DFT results

[BLYP] Zr3Ti2Si3 (P63/mcm), Hf substituting for Zr, 1 in 12: electronic DOS in a window of about ±0.4 eV centered on the Fermi energy = 0.614 states/eV per atom